Simulation summary

formula, symmetry, case, theory, remark, result
Fe5B2Si, I4/mcm, "Al substituting for B, 1 in 8", DFT (r2SCAN), doubtful, net magnetic moment of the simulation cell (spin only) 45.25 μB
rhombohedral Al5Mo, "R-3c, #167", "indium incorporated on the molybdenum sublattice, 1/8 substitution", r2SCAN+SOC, -, density of states N(E) averaged over approximately EF ± 0.4 eV 0.330 states/eV per atom
rhombohedral CrN5Ti2Zr2, "R3m, #160", "neutral missing nitrogen atom (next to 6 Ti), 40-atom host supercell, chemical potentials taken from the elemental phases", r2SCAN+rVV10, doubtful: it includes the strain energy of another functional's geometry, energy of formation 3.4 eV
monoclinic MoS6Te4W4, "Cm, #8", -, DFT (LDA), doubtful: it includes the strain energy of another functional's geometry, ΔHf -0.7 eV/atom